| crystal | space group | functional | modulus of rigidity [GPa] | modulus of elasticity [GPa] | Poisson ratio | theoretical density [g/cm³] | bulk modulus of elasticity [GPa] | Ranganathan–Ostoja-Starzewski anisotropy index | measured |
|---|---|---|---|---|---|---|---|---|---|
| Fe2Ni5Al | I4/mmm | DFT-r2SCAN | 89.9 | 233 | 0.30 | 8.09 | 193 | 1.2 | - |
| Sr3Co2O5Cl2 | Imm2 | r²SCAN+U | 42.5 | 106 | 0.25 | 4.80 | 62.5 | 1.1 | - |
| Ti2WSi2 | P4/mbm | DFT-r2SCAN | 125 | 308 | 0.23 | 7.60 | 187 | 0.24 | - |
| VAgAl2 | P4/mmm | DFT-r2SCAN | 64.3 | 164 | 0.27 | 5.81 | 119 | 0.92 | - |
| Zr2CN | R-3m | DFT-r2SCAN | 180 | 436 | 0.21 | 6.88 | 247 | 0.03 | - |
| Sc3Ag2Sn4 | C2/m | DFT-r2SCAN | 30.2 | 78.5 | 0.30 | 6.68 | 61.2 | 1.5 | - |
| Sr5ZnIn4 | P4/mmm | DFT-r2SCAN | 19.1 | 47.4 | 0.24 | 4.90 | 30.3 | 1.7 | - |
| Mg8Zn | I4/mmm | DFT-r2SCAN | 14.3 | 38.5 | 0.35 | 2.24 | 41.9 | 5.2 | - |
| La4Ni2C5 | Pmm2 | DFT-r2SCAN | 49.3 | 128 | 0.30 | 6.52 | 104 | 0.26 | - |
| Cu2HgSnS4 | Pmn21 | DFT-r2SCAN | 25.0 | 67.0 | 0.34 | 5.59 | 70.1 | 0.33 | Cu2HgSnS4 (tetragonal, I-42m): density 5.66 g/cm³ (calculated from X-ray cell) |
| Nb2Rh2InBi | I-42d | DFT-r2SCAN | 58.8 | 157 | 0.33 | 9.85 | 157 | 0.00 | - |
| V4P3 | Cmcm | DFT-r2SCAN | 110 | 269 | 0.23 | 5.33 | 161 | 0.21 | - |
| Ta2Se3 | C2/m | DFT-r2SCAN | 42.4 | 104 | 0.23 | 9.66 | 49.9 | 2.3 | Ta2Se3 (Mo2S3 type, P21/m): density 10.04 g/cm³ (X-ray density, X-ray diffraction) |
| LaPtSb | P63/mmc | r²SCAN+rVV10 | 34.2 | 92.1 | 0.34 | 10 | 92.7 | 0.48 | - |
| BaPdCu2 | R3m | DFT-r2SCAN | 22.0 | 58.4 | 0.33 | 6.94 | 56.1 | 2.9 | - |
| Sr2MgBi2 | Cmc21 | r²SCAN+rVV10 | 18.9 | 47.2 | 0.25 | 5.82 | 28.6 | 1.3 | - |
| Cu2ZnMnTe4 | I-42m | r²SCAN+rVV10 | 9.8 | 27.6 | 0.41 | 5.89 | 52.9 | 1.1 | - |
| Ca2Ag3Zn4In | P-4m2 | DFT-r2SCAN | 8.4 | 24.2 | 0.44 | 6.26 | 61.6 | 15 | - |
| Y3Ag2Au | P-3m1 | DFT-r2SCAN | 30.8 | 81.8 | 0.33 | 8.01 | 80.0 | 0.05 | - |
| Sc2PdGa2 | P4/mbm | DFT-r2SCAN | 52.5 | 135 | 0.28 | 6.18 | 102 | 1.1 | - |
| Rh3ZnGa2 | P4/mmm | DFT-r2SCAN | 93.7 | 245 | 0.30 | 10.6 | 208 | 0.05 | - |
| Na(O2)4 | R-3m | DFT-r2SCAN | 7.3 | 18.5 | 0.27 | 1.86 | 13.5 | 0.81 | - |
| Ta2Mn3Fe | R-3m | DFT-r2SCAN | 112 | 277 | 0.24 | 11.9 | 174 | 0.07 | - |
| Cr3Ir | Pm-3n | DFT-r2SCAN | 107 | 265 | 0.24 | 11 | 169 | 0.19 | - |
| anti-Th3P4-type Y4Sb3 | - | r²SCAN+rVV10 | 36.5 | 93.4 | 0.28 | 6.17 | 69.8 | 0.31 | - |
| Cu2CdSiSe3S | Cm | DFT-r2SCAN | 27.2 | 72.4 | 0.33 | 5.18 | 70.2 | 0.84 | - |
| Fe5Co3 | I4/mmm | DFT-r2SCAN | 121 | 303 | 0.26 | 8.31 | 206 | 0.35 | - |
| CaAu6Zn6 | Immm | DFT-r2SCAN | 25.2 | 70.1 | 0.39 | 12.4 | 107 | 1.2 | - |
| Cs2Hg3S4 | Ibam | r²SCAN+rVV10 | 12.7 | 33.0 | 0.30 | 6.33 | 27.9 | 0.35 | - |
| Th6Mn23-type Zr6Fe23 | - | DFT-r2SCAN | 65.1 | 170 | 0.31 | 7.50 | 147 | 0.12 | - |
| BaSrTeSe | R3m | r²SCAN+rVV10 | 23.2 | 58.0 | 0.25 | 4.91 | 38.4 | 1.0 | - |
| FeCo2Ge4 | C2/m | DFT-r2SCAN | 82.7 | 203 | 0.23 | 7.61 | 125 | 0.42 | - |